Computed values

1. orthorhombic ZrCuKS3 [Cmcm]: PBE (remark: doubtful) effective mass of electrons 0.76 m_e